{"formula": "perovskite SrZrO3 with 1 Bi for Sr and 1 Li for Sr in 8 formula units", "case": "lowest arrangement found, stress-free, space group Pm, pseudocubic axes a ≤ b ≤ c", "xc": "r²SCAN+rVV10", "remark": "not checked against measurements; another form of the cell is lower in this method; includes local shifts around the defects", "mean Zr polar displacement along the a axis [angstrom]": 0.000, "average polar displacement of Zr along b [angstrom]": 0.035, "c component of the average Zr polar displacement [angstrom]": 0.033}